Simulation summary

formula, system, method, remark, result
clean Ge(111)-2×2 adatom surface, "reaction GeH3Cl(g) → GeH3* + Cl* (dissociative adsorption; GeH3 goes to the Ge rest atom and Cl to the Ge adatom) at an adatom and the nearest rest atom (bare Ge and bare Ge), 1.66 nm² cell", r2SCAN+rVV10, this method missed its lab check on barriers, activation barrier (from the adsorbed state) 0.18 eV; transition-state energy (relative to the separated reactants) -0.19 eV; reverse barrier 1.24 eV; overall barrier (largest rise from any state to a later one) 0.18 eV
"SiO2(101) (α-cristobalite, 4.9 single silanols/nm²)", "reaction O-SiH2(NEt2)* + NH3 → O-SiH(NH2)(NEt2)* + H2 (co-reactant's ligand exchange; following O-H* + SiH2(NEt2)2 → O-SiH2(NEt2)* + HNEt2; the grafted Si is bonded to one O of the surface), 1.63 nm² cell", HSE06-D3(BJ)//r2SCAN+rVV10 with a CCSD(T) cluster correction, r2SCAN+rVV10 missed its lab check on barriers; a higher saddle may lie on the way, activation barrier (from the adsorbed state) 1.64 eV; transition-state energy (relative to the separated reactants) 0.95 eV; reverse barrier (from the adsorbed products) 1.71 eV
amorphous Si3N4 surface terminated with 4.3 NH2 and 4.3 NH per nm², "etch step (*N)2Si(OH)2 + H2O(g) → (*N)Si(OH)3 + *NH (H2O breaking the Si-N back bond, with a neighbouring group of the surface as the proton's relay; once the site has reacted with 1 H2O), at the Si that starts bonded to O at 1.65, O at 1.66, N at 1.74 and N at 1.74 Å, whose 1.74 Å bond breaks, 1.16 nm² cell", RPBE//r2SCAN+rVV10, "r2SCAN+rVV10 missed its lab check on barriers; its edge-sharing tetrahedra may be unusually reactive; one patch of a glass that a learned potential made; one site of one small amorphous model; the surface is metastable, as it has a lower form", activation barrier (from the adsorbed state) 1.14 eV; transition-state energy (relative to the separated reactants) 0.95 eV; reverse barrier 1.60 eV; overall barrier (largest rise from any state to a later one) 1.14 eV
"(100)-oriented Si0.5Ge0.5 with every surface dimer passivated as Si–OH and Ge–H, on alternate sides of the dimer row", "etch step (*GeH)(*Si)2Si(OH) + HF(g) + H2O(g) → (*GeH)(*Si)SiF(OH) + *SiH + H2O(g) (HF breaking the Si-Si back bond, with H2O as the proton's relay), at the Si that starts bonded to O at 1.66, Si at 2.35, Si at 2.36 and Ge at 2.47 Å, whose 2.35 Å bond breaks, 1.22 nm² cell", HSE06-D3(BJ)//r2SCAN+rVV10 with a ωB97M-V cluster correction, r2SCAN+rVV10 missed its lab check on barriers; one random arrangement of the alloy; other bonds change too, "activation barrier (from the adsorbed state) 1.75 eV; transition-state energy (relative to the separated reactants) 0.55 eV; reverse barrier (from the adsorbed products) 1.86 eV; overall barrier (largest rise from any state to a later one, desorption included) 1.75 eV"